Simulation summary

We ran r2SCAN on palladium substituting for nickel (Pd_Ni) in ZnNiRhSc (F4̄3m, cubic) (sublattice concentration 1/8) and found that its lattice constant a is 6.108 Å, its mean distance from the doped site to its 8 nearest neighbours is 2.686 Å and its change in volume per atom is 0.952 %. When Ni₄Sr₂SiGe (P2₁/m, monoclinic) is calculated with PET-OMat-S (machine-learned potential), the volume is 19 Å³/atom. When a neutral vacancy on the phosphorus sublattice (V_P) (site 3 of 4) in Al₅Ga₃P₄As₄ (R3m, rhombohedral) (48-atom supercell) is calculated with r2SCAN (remark: doubtful: the moment doesn't fit the electron count, so bands are partly filled on this k-mesh), the net spin moment of the cell is 0.875 μB and the largest spin moment on one atom is 0.097 μB. We ran r2SCAN+rVV10 on tellurium substituting for selenium (Te_Se) (site 2 of 5) in Sn₄TaSe₁₀ (P3̄m1, trigonal) (sublattice concentration 1/30) and found that its substitution energy is 0.6 eV. We ran PET-OMAD-S (machine-learned potential) on WMo₃Sr₂S₁₂ (C2, monoclinic) (remark: doubtful: the cell and its end members may not have kept one structure) and found that its energy of mixing from SrW2S6 and SrMo2S6 in the C2/m structure is -0.854 meV/atom. We ran HSE06 on a neutral vacancy on the lithium sublattice (V_Li) in Bi₂LaLi₂Na (C2/m, monoclinic) (24-atom cell, μi = μi(pure element)) (remark: doubtful: it includes the strain energy of another functional's geometry) and found that its defect formation energy is 1.5 eV. When germanium substituting for aluminum (Ge_Al) (site 2 of 2) in Al₂Ga₂BAs₅ (R3m, rhombohedral) (sublattice concentration 1/8) is calculated with HSE06, the computed widest gap near the Fermi level is 0.733 eV and the computed gap between filled and empty levels is 0.000 eV. We ran PET-OMat-S (machine-learned potential) on Al₃NiFe₄ (Cmmm, orthorhombic) and found that its shear modulus (Hill average) is 52.49 GPa, its Young's modulus (Hill average) is 138.5 GPa, its highest zone-centre vibration of the computed cell is 386.3 cm⁻¹, its Poisson's ratio (Hill average) is 0.319, its longitudinal speed of sound in a polycrystal is 5.519 km/s and its transverse speed of sound in a polycrystal is 2.845 km/s. When nickel substituting for platinum (Ni_Pt) (next to 6 Cu, 2 In and 4 Pt) in InCu₂Pt₃ (C2/m, monoclinic) (sublattice concentration 1/18) is calculated with r2SCAN+SOC, the density of states within about 0.4 eV of the Fermi level is 0.420 states/eV per atom. We ran PBEsol on a neutral vacancy on the gallium sublattice (V_Ga) in B2 GaRh (Pm3̄m, cubic) (supercell size: 32 atoms, chemical potential limit: Rh-rich) and found that its defect formation energy is -0.3 eV. We ran HSE12s on a neutral magnesium-on-bismuth antisite defect (Mg_Bi) in Bi₂Mg₆N (Fm3̄m, cubic) (36-atom supercell) and found that its density of states within about 0.4 eV of the Fermi level is 0.160 states/eV per atom. We ran HSE06 on germanium substituting for silicon (Ge_Si) in In₂ZnSiO₆ (R3̄, rhombohedral) (sublattice concentration 1/4) and found that its computed widest gap near the Fermi level is 3.305 eV and its computed gap between filled and empty levels is 3.305 eV.